HSE06 run on delta-Gd2Si2O7(010) slab (space group Pnma), Gd-terminated, with 2 O beneath, from the bulk band edges finished: ionization potential = 5.1 eV
HSE06 run on Tutton salt Cs2Fe(SO4)2·6H2O(10-2) slab, terminated by half a layer of H, with half a layer of H and H beneath, from the bulk band edges finished: ionization potential = 4.8 eV
HSE06 run on C8H2Cu2O6(11-20) slab (space group R-3), Cu-terminated, with O beneath, from the bulk band edges finished: ionization potential = 6.2 eV
r²SCAN run on Cu2ZnSiTe2Se2(111) slab (space group Fmm2), terminated by half a layer of Zn, with Se beneath, from the bulk band edges finished: ionization potential = 5.0 eV
HSE06 run on Sb8Se3S9(01-1) slab (space group P-1), terminated by 2 S, with Se beneath, from the bulk band edges finished: ionization potential = 6.2 eV
HSE06 run on DyMoO4Cl (space group C2/m), (100) surface, ending in O over Cl and Mo, from the bulk band edges (remark: 4f levels left out) finished: ionization potential = 9.7 eV
r²SCAN run on Ba2IrO5(100) slab (space group Pnma), terminated by Ba (out of BaIr), with 2 O, O, Ir (out of BaIr) and BaO beneath, from the bulk band edges finished: ionization potential = 4.5 eV
HSE06 run on Mg2HgCdS4(110) slab (space group I-42m), HgCdS2-terminated, with Mg2S2 beneath, from the bulk band edges finished: ionization potential = 7.0 eV